First-principles data

| Compound | Symmetry | Case | Theory | Remark | Result |
|---|---|---|---|---|---|
| rock-salt HfC | Fm-3m | structure optimized with r2SCAN | PBEsol + Boltzmann transport with a constant relaxation time | the same calculation in r2SCAN missed its lab check on Hall coefficients for a constant mean free path; the mean Hall coefficient's sign depends on the scattering that is assumed | ordinary R_H at 295 K (low-field limit, negative if electron-like) -0.635 ×10⁻¹⁰ m³/C |
| monoclinic Rh2Ga9 | Pc | r2SCAN-relaxed structure, b < a < c | r²SCAN + spin-orbit coupling + Boltzmann transport with a constant mean free path | the same calculation in r2SCAN missed its lab check | ordinary R_H at 295 K (low-field limit, directional average, negative if electron-like) -0.748 ×10⁻¹⁰ m³/C |
| hexagonal La3TiBi5 | P63/mcm | structure optimized with r2SCAN | LAK + Boltzmann transport with a constant mean free path | the same calculation in r2SCAN missed its lab check; without dispersion, so weakly bound layers or chains may lie too far apart; the mean Hall coefficient's sign depends on the scattering that is assumed; so anisotropic that a polycrystal's value can lie far from the mean | weak-field ordinary Hall coefficient at 295 K with the magnetic field along the a axis 7.31 ×10⁻¹⁰ m³/C; low-field ordinary R_H (295 K, H ∥ c) -25.3 ×10⁻¹⁰ m³/C; ordinary R_H at 295 K (low-field limit, directional average, negative if electron-like) -3.56 ×10⁻¹⁰ m³/C |
| BaCu2Ga | R-3m | r2SCAN structure | r²SCAN + spin-orbit coupling + Boltzmann transport with a constant mean free path | the same calculation in r2SCAN missed its lab check; so anisotropic that a polycrystal's value can lie far from the mean | weak-field ordinary Hall coefficient at 295 K with the magnetic field along the a axis 0.538 ×10⁻¹⁰ m³/C; low-field ordinary R_H (295 K, H ∥ c) 3.79 ×10⁻¹⁰ m³/C; ordinary R_H at 295 K (low-field limit, directional average, negative if electron-like) 1.62 ×10⁻¹⁰ m³/C |
| monoclinic Ni4Au2Si7 | C2/m | r2SCAN-relaxed structure, b < c < a | PBEsol + Boltzmann transport with a constant mean free path | the same calculation in r2SCAN missed its lab check; so anisotropic that a polycrystal's value can lie far from the mean | ordinary R_H at 295 K (low-field limit, directional average, negative if electron-like) 7.22 ×10⁻¹⁰ m³/C |
| orthorhombic Y3Pd2Si3 | Cmcm | r2SCAN-optimized geometry with lattice parameters a < b < c | r²SCAN + Boltzmann transport with a constant mean free path | this method missed its lab check; so anisotropic that a polycrystal's value can lie far from the mean | weak-field ordinary Hall coefficient at 295 K with the magnetic field along the a axis -3.67 ×10⁻¹⁰ m³/C; ordinary Hall coefficient for B ∥ b and ω_cτ ≪ 1 at 295 K (R_H < 0 for electrons) 7.52 ×10⁻¹⁰ m³/C; low-field ordinary R_H (295 K, H ∥ c) 8.62 ×10⁻¹⁰ m³/C; ordinary R_H at 295 K (low-field limit, directional average, negative if electron-like) 4.16 ×10⁻¹⁰ m³/C |
| Zr3NiO | Cmcm | r2SCAN structure, axes a < c < b | HSE06 + Boltzmann transport with a constant mean free path | the same calculation in r2SCAN missed its lab check; a component's sign depends on the scattering that is assumed | weak-field ordinary Hall coefficient at 295 K with the magnetic field along the a axis -2.04 ×10⁻¹⁰ m³/C; ordinary Hall coefficient for B ∥ b and ω_cτ ≪ 1 at 295 K (R_H < 0 for electrons) -2.54 ×10⁻¹⁰ m³/C; low-field ordinary R_H (295 K, H ∥ c) 1.66 ×10⁻¹⁰ m³/C; ordinary R_H at 295 K (low-field limit, directional average, negative if electron-like) -0.974 ×10⁻¹⁰ m³/C |
| tetragonal Hf2Ni | I4/mcm | structure optimized with r2SCAN | LAK + Boltzmann transport with a constant relaxation time | the same calculation in r2SCAN missed its lab check on Hall coefficients for a constant mean free path; a component's sign depends on the scattering that is assumed | weak-field ordinary Hall coefficient at 295 K with the magnetic field along the a axis 5.72 ×10⁻¹⁰ m³/C; low-field ordinary R_H (295 K, H ∥ c) 4.48 ×10⁻¹⁰ m³/C; ordinary R_H at 295 K (low-field limit, directional average, negative if electron-like) 5.31 ×10⁻¹⁰ m³/C |
| orthorhombic Cu2GeSe3 | - | r2SCAN-relaxed structure, a < c < b | r²SCAN + Boltzmann transport with a constant mean free path | this method missed its lab check; it has a gap, or nearly one, in some functional, so may be no metal; a component's sign depends on the scattering that is assumed; so anisotropic that a polycrystal's value can lie far from the mean | weak-field ordinary Hall coefficient at 295 K with the magnetic field along the a axis -93.8 ×10⁻¹⁰ m³/C; ordinary Hall coefficient for B ∥ b and ω_cτ ≪ 1 at 295 K (R_H < 0 for electrons) 56.0 ×10⁻¹⁰ m³/C; low-field ordinary R_H (295 K, H ∥ c) -88.7 ×10⁻¹⁰ m³/C; ordinary R_H at 295 K (low-field limit, directional average, negative if electron-like) -42.2 ×10⁻¹⁰ m³/C |
| SrAu2Ge2 | I4/mmm | r2SCAN structure | PBEsol + Boltzmann transport with a constant relaxation time | the same calculation in r2SCAN missed its lab check on Hall coefficients for a constant mean free path | weak-field ordinary Hall coefficient at 295 K with the magnetic field along the a axis 2.57 ×10⁻¹⁰ m³/C; low-field ordinary R_H (295 K, H ∥ c) -1.55 ×10⁻¹⁰ m³/C; ordinary R_H at 295 K (low-field limit, directional average, negative if electron-like) 1.20 ×10⁻¹⁰ m³/C |
| rhombohedral Ti8C5 | R-3m | structure optimized with r2SCAN | PBEsol + Boltzmann transport with a constant mean free path | the same calculation in r2SCAN missed its lab check | weak-field ordinary Hall coefficient at 295 K with the magnetic field along the a axis 3.37 ×10⁻¹⁰ m³/C; low-field ordinary R_H (295 K, H ∥ c) -0.023 ×10⁻¹⁰ m³/C; ordinary R_H at 295 K (low-field limit, directional average, negative if electron-like) 2.24 ×10⁻¹⁰ m³/C |
| orthorhombic ScRuSi | - | r2SCAN-relaxed structure, b < a < c | PBEsol + Boltzmann transport with a constant mean free path | the same calculation in r2SCAN missed its lab check; so anisotropic that a polycrystal's value can lie far from the mean | weak-field ordinary Hall coefficient at 295 K with the magnetic field along the a axis 3.30 ×10⁻¹⁰ m³/C; ordinary Hall coefficient for B ∥ b and ω_cτ ≪ 1 at 295 K (R_H < 0 for electrons) 3.72 ×10⁻¹⁰ m³/C; low-field ordinary R_H (295 K, H ∥ c) 4.75 ×10⁻¹⁰ m³/C; ordinary R_H at 295 K (low-field limit, directional average, negative if electron-like) 3.92 ×10⁻¹⁰ m³/C |
| Hg | R-3m | r2SCAN structure | LAK + Boltzmann transport with a constant mean free path | the same calculation in r2SCAN missed its lab check; the lattice has imaginary phonons at 295 K in one or more functionals | weak-field ordinary Hall coefficient at 295 K with the magnetic field along the a axis -0.832 ×10⁻¹⁰ m³/C; low-field ordinary R_H (295 K, H ∥ c) -0.691 ×10⁻¹⁰ m³/C; ordinary R_H at 295 K (low-field limit, directional average, negative if electron-like) -0.785 ×10⁻¹⁰ m³/C |
| CsCl-type MgRh | Pm-3m | - | r²SCAN + Boltzmann transport with electron-phonon scattering | this method missed its lab check on Hall coefficients for a constant mean free path | ordinary R_H at 295 K (low-field limit, negative if electron-like) 1.04 ×10⁻¹⁰ m³/C; μ_Hall (T = 295 K, e-ph scattering only) 25 cm²/Vs |
| hexagonal HfOsSi | P-62m | structure optimized with r2SCAN | r²SCAN + spin-orbit coupling + Boltzmann transport with a constant mean free path | the same calculation in r2SCAN missed its lab check; a component's sign depends on the scattering that is assumed; so anisotropic that a polycrystal's value can lie far from the mean | weak-field ordinary Hall coefficient at 295 K with the magnetic field along the a axis -2.48 ×10⁻¹⁰ m³/C; low-field ordinary R_H (295 K, H ∥ c) -8.61 ×10⁻¹⁰ m³/C; ordinary R_H at 295 K (low-field limit, directional average, negative if electron-like) -4.53 ×10⁻¹⁰ m³/C |
| Ti2CdC MAX phase | - | structure optimized with r2SCAN | PBEsol + Boltzmann transport with a constant relaxation time | the same calculation in r2SCAN missed its lab check on Hall coefficients for a constant mean free path; a component's sign depends on the scattering that is assumed; so anisotropic that a polycrystal's value can lie far from the mean | weak-field ordinary Hall coefficient at 295 K with the magnetic field along the a axis 5.31 ×10⁻¹⁰ m³/C; low-field ordinary R_H (295 K, H ∥ c) 0.080 ×10⁻¹⁰ m³/C; ordinary R_H at 295 K (low-field limit, directional average, negative if electron-like) 3.56 ×10⁻¹⁰ m³/C |